DFT results

SiGe (Imm2), -1.6% biaxial strain in the (001) plane by GGA-PBEsol → lowest optical phonon at the zone centre (negative if imaginary) 91.55 cm⁻¹
RbCdIrI3BrCl2 (P1) by GGA-PBEsol → static dielectric constant 7
CsKLi2Te2 (P-3m1) by r²SCAN-L (remark: doubtful: the cell isn't fully relaxed) → electron effective mass 0.30 m_e
rhombohedral Ca3SiO5 (R3m), [0001] axis strained uniaxially by +1% by r²SCAN → energy relative to the unstrained cell 0.616 meV/atom, uniaxial stress, positive in tension 1.448 GPa
MnRhTe (F-43m) by MACE-MPA-0 (machine-learned potential) → shear modulus (Hill average) 35.09 GPa, Young's modulus (Hill average) 95.90 GPa, elastic constant C11 157.5 GPa, elastic constant C12 101.0 GPa, elastic constant C44 40.55 GPa, Poisson's ratio (Hill average) 0.367
BiRhI6 (C2) by r²SCAN+D3(BJ) → mean distance from the I site to its first shell of neighbours 2.700 Å
RbCrF6 (R-3), (0001) plane strained biaxially by -3.6%, remaining dimensions unchanged by HSE (remark: doubtful: the cell may not be fully relaxed; without LO-TO splitting) → highest zone-center phonon 685 cm-1
KRbH2F4 (I422), at 2 GPa by r²SCAN → lowest optical phonon at the zone centre (negative if imaginary) 72.38 cm⁻¹, mean electronic relative permittivity 1.944, long-wavelength refractive index (mean over directions) 1.394, birefringence (extraordinary less ordinary index) -0.017
LaTi2SnC (P4/mmm) by r²SCAN → lowest optical phonon at the zone centre (negative if imaginary) -76.82 cm⁻¹
ordered Si0.1Ge0.9 (I-4m2), +1.6% strain along the [110] axis, no transverse cell relaxation by Tersoff (force field) → energy relative to the unstrained cell 2.442 meV/atom, uniaxial stress, positive in tension 2.171 GPa
WTiSi3C5 (P3m1) by OFR2 → density of states within about 0.2 eV of the Fermi level 0.329 states/eV per atom
Ga2Se2Te (R-3m) by rVV10 → bulk modulus 39 GPa
Sc2RuNi (Fm-3m) by SOGGA11 (remark: without LO-TO splitting) → highest zone-center phonon 256 cm-1
Mn4RhAu3 (I4/mmm) by r²SCAN (remark: not the ground state; doubtful: it relaxed to a cell whose proportions differ from the given one's by over 8%; without LO-TO splitting) → highest zone-center phonon 223 cm-1
FePb2 (Fmmm) by optB86b-vdW+SOC → density of states within about 0.4 eV of the Fermi level 0.805 states/eV per atom, largest spin moment on one atom 2.280 μB, largest orbital moment on one atom, in size 0.200 μB
Lu4S3O4 (Amm2) by r²SCAN (remark: without LO-TO splitting) → highest zone-center phonon 579 cm-1
Mg3GaN (Pm-3m) by r²SCAN+rVV10 → density of states within about 0.2 eV of the Fermi level 0.283 states/eV per atom, Drude plasma energy (mean over directions) 5.029 eV, resistivity times mean free path, ρλ (mean over directions) 15.03 10⁻¹⁶ Ω m²
V2GaC (P63/mmc), +3.6% strain along the [11-20] axis, no transverse cell relaxation by r²SCAN → mean distance to the nearest neighbour 2.184 Å, shortest distance from V to its first shell of neighbours 2.008 Å, longest distance from V to its first shell of neighbours 2.038 Å
Pb3Cd2S3Te2 (R3m) by MACE-MPA-0 (machine-learned potential) (remark: without LO-TO splitting) → highest zone-center phonon 229 cm-1
Cu2MgGeS2Te2 (Fmm2) by GGA-PBEsol → formation energy -0.4 eV/atom
Ba3SiO5 (I4/mcm) by GGA-PBEsol → static dielectric constant 28
InGa2Al3Sb6 (P3m1), under biaxial strain of +1% in the (11-20) plane by AM05 → computed band gap 0.0 eV
MgAuPdZn (F-43m) by MACE-MPA-0 (machine-learned potential) → shear modulus (Hill average) 20.17 GPa, Young's modulus (Hill average) 56.60 GPa, elastic constant C11 101.6 GPa, elastic constant C12 95.76 GPa, elastic constant C44 54.10 GPa, Poisson's ratio (Hill average) 0.403
Ti2Se (P63/mmc), (0001) plane strained biaxially by -3.6%, remaining dimensions unchanged by GGA-PBEsol (remark: without LO-TO splitting) → highest zone-center phonon 358 cm-1